Simulation summary

Calculations on Co2NiCu3Al6 in Cm with HSE06 yield a density of states N(E) averaged over approximately EF ± 0.4 eV of 0.196 states/eV per atom and a spin polarization around the Fermi energy of -12.14 %.

With r2SCAN, we obtain for a (010)-oriented surface of FeNi5 intermetallic in Cmmm, no. 65 (20.8 Å film) a density of states N(E) averaged over approximately EF ± 0.2 eV of 0.749 states/eV per atom, a spin polarization around the Fermi energy of -62.15 % and a largest on-site spin moment of 3.081 Bohr magnetons.

Calculations on a V(B)^0 center in Al2BP2As in P3m1, no. 156 (54-atom cell, from the pure elements) with r2SCAN yield a ΔEf of 1.94 eV.

With r2SCAN-L, we obtain for ScRhCu2 in I4/mmm (remark: doubtful: it includes the strain energy of another functional's geometry) a formation energy of -0.44 eV/atom.

With PBEsol, we obtain for a (100) film of LaAuInGa2 (about 9 Å thick ({100} on the underlying tetragonal axes), with Tl for the outermost Ga) a density of states N(E) averaged over approximately EF ± 0.2 eV of 0.710 states/eV per atom.

With SOGGA, we obtain for Ni8Cu intermetallic in I4/mmm, no. 139 (remark: doubtful: it includes the strain energy of another functional's geometry) a formation energy of 0.03 eV/atom.

Calculations on Mo substituting for Ti in Ti2InAl in P4/mmm (1 in 16) with WC (remark: doubtful: it includes the strain energy of another functional's geometry) yield a ΔE_sub of 0.69 eV.

Calculations on a (100)-oriented surface of MnCoNi2 intermetallic in I4/mmm, no. 139 (5.2 Å film) with PBEsol yield a computed band-gap energy of 0.00 eV.